First-principles data

SrSnSe2 (space group R-3m, #166) by PBEsol (remark: doubtful) -> mean electronic relative permittivity 9.543, mean lattice thermal conductivity at 300 K 1.974 W/(m K), lattice thermal conductivity across the c axis at 300 K 1.876 W/(m K), lattice thermal conductivity along the c axis at 300 K 2.170 W/(m K), mean lattice thermal conductivity at 300 K with a single isotope of each element 1.989 W/(m K), long-wavelength refractive index (mean over directions) 3.089
LiAgTa2Se6 (space group R3) by r2SCAN (remark: doubtful) -> mean electronic relative permittivity 15.43, long-wavelength refractive index (mean over directions) 3.929
Rb2BaSnI6 (space group R3) by r2SCAN -> mean electronic relative permittivity 3.578, long-wavelength refractive index (mean over directions) 1.892, birefringence (extraordinary less ordinary index) -0.004
Zn2AsN3 (space group Cmc21, #36) by LDA -> mean electronic relative permittivity 6.230, long-wavelength refractive index (mean over directions) 2.496
CsRb2Br3F6 (space group C2/m) by r2SCAN -> mean electronic relative permittivity 2.118, long-wavelength refractive index (mean over directions) 1.455
NaScBi2O6 (space group R3, #146), biaxially strained by -1.5% in the (0001) plane by r2SCAN (remark: doubtful) -> mean electronic relative permittivity 5.692, long-wavelength refractive index (mean over directions) 2.386
Zr2Pt2GaSb (space group I-42d, #122), +1.6% axial strain in the [110] direction by r2SCAN (remark: doubtful) -> mean electronic relative permittivity 16.24, long-wavelength refractive index (mean over directions) 4.030
BeCu2SiS4 (space group I-42m) by r2SCAN -> mean electronic relative permittivity 6.590, long-wavelength refractive index (mean over directions) 2.567
Ga2Te2S (space group Cc, #9) by r2SCAN -> mean electronic relative permittivity 6.695, long-wavelength refractive index (mean over directions) 2.587
ordered Ba0.5Sr0.5Al2O4 (space group P-31m, #162) by r2SCAN -> mean electronic relative permittivity 2.925, long-wavelength refractive index (mean over directions) 1.710, birefringence (extraordinary less ordinary index) -0.025
Mg2Sn2P3Sb (space group C2) by PBEsol (remark: doubtful) -> mean electronic relative permittivity 11.14, long-wavelength refractive index (mean over directions) 3.337
Rb2Li2CaZnSe4 (space group C222, #21) by GAM -> mean electronic relative permittivity 4.255, long-wavelength refractive index (mean over directions) 2.063